GaMe3 adsorbed on fluorinated monoclinic HfO2(001), with 7.6 bridging F per nm², coverage 0.95 per nm², intact by HSE06-D3//r2SCAN+rVV10 (remark: not checked against measurements; one of several forms of this termination; the surface is metastable, as it has a lower form) → adsorption energy E_ads (negative = exothermic) -1.18 eV
SnCl4 adsorbed on Ru(0001), with a full layer of H in fcc hollows, coverage 0.99 per nm², intact by rev-vdW-DF2 (remark: not checked against measurements) → adsorption energy E_ads (negative = exothermic) -0.40 eV
Mo(PhEt)2 adsorbed on Mo(110) precovered with 0.6 PhEt per nm², 1.75 nm² cell, PhEt: ethylbenzene by optB88-vdW//rev-vdW-DF2 (remark: the same calculation in rev-vdW-DF2 missed its lab check on clean surfaces) → E_ads (negative if bound) -1.86 eV, adsorption energy penalty vs. the clean surface (positive = weaker binding) 0.24 eV
CHCOH(ads) on Rh(111) by optB88-vdW//rev-vdW-DF2 (remark: the same calculation in rev-vdW-DF2 missed its lab check) → E_ads (negative if bound) -3.37 eV, E_form (ref. CH₄(g), H₂O(g), H₂(g)) 2.06 eV
Si(nPr)(OMe)3 adsorbed on α-cristobalite SiO2(101) with 4.9 single silanols per nm², molecular adsorption, coverage 0.61 nm⁻² by ωB97M-V//r2SCAN+rVV10 (remark: the same calculation in r2SCAN+rVV10 missed its lab check) → adsorption energy E_ads (negative = exothermic) -1.15 eV
acetylacetone (enol) adsorbed on Si(100)-(2×1), with one H on each dimer atom, molecular adsorption, coverage 0.85 nm⁻² by ωB97M-V//r2SCAN+rVV10 (remark: not checked against measurements; at best metastable, as a reacted form is lower in r2SCAN+rVV10) → adsorption energy E_ads (negative = exothermic) -0.55 eV
atomic Cl adsorbed on fluorinated rutile GeO2(110), with 5.6 terminal F and 5.6 bridging F per nm², coverage 0.93 per nm² by RPBE-D3//r2SCAN+rVV10 (remark: not checked against measurements; depends on the slab's thickness) → adsorption energy E_ads (negative = exothermic) -0.15 eV, adsorption energy relative to ½ Cl₂ 1.15 eV
BF₃ on fluorinated alpha-Al₂O₃(0001) with 15.3 bridge-bonded F per nm², molecular adsorption, coverage 0.73 nm⁻² by r2SCAN+rVV10 (remark: not checked against measurements) → adsorption energy E_ads (negative = exothermic) -0.26 eV
adsorption system of HCl on hydroxylated TiO₂(001) (anatase), 4.7 terminal OH nm^-2, molecular adsorption, coverage 0.78 nm⁻² by RPA@PBEsol//r2SCAN+rVV10 (remark: not checked against measurements; the real surface's reconstruction is left out) → adsorption energy E_ads (negative = exothermic) -0.30 eV
CH3CCH adsorbed on Si-terminated NbSi2(10-12) by optB88-vdW//rev-vdW-DF2 (remark: the same calculation in rev-vdW-DF2 missed its lab check) → E_ads (negative if bound) -2.50 eV, formation energy relative to CH₄(g) and H₂(g) 2.27 eV
H2O adsorbed on bare zinc-blende ZnS(110), molecular adsorption, coverage 0.82 nm⁻² by ωB97M-V//r2SCAN+rVV10 (remark: the same calculation in r2SCAN+rVV10 missed its lab check) → adsorption energy E_ads (negative = exothermic) -0.94 eV
SiH₂I₂ on 2×1-reconstructed Si₀.₅Ge₀.₅(100) with both atoms of each dimer capped by one H, molecular adsorption, coverage 0.82 nm⁻² by rev-vdW-DF2//r2SCAN+rVV10 (remark: not checked against measurements; one random arrangement of the alloy) → adsorption energy E_ads (negative = exothermic) -0.38 eV